DFT results

| Compound | System | Theory | Remark | Intensity-weighted ⟨ν̃_harm⟩ [cm⁻¹] |
|---|---|---|---|---|
| α-cristobalite SiO2(101) slab bearing 4.9 single silanols (≡Si-OH) per square nanometer of surface | band of the umbrella of CH3 bonded to C (2 modes per cell) at the reacting site after the step O-SiMe3* + AlMe2(OiPr) → O-AlMe(OiPr)* + SiMe4 (earlier: SiMe3(NMe2) binds at O-H and loses NMe2 as HNMe2), simulation cell of 1.6 nm² | r2SCAN+rVV10 | such values missed their lab check in r2SCAN+rVV10; the product may have lower forms | 1391 |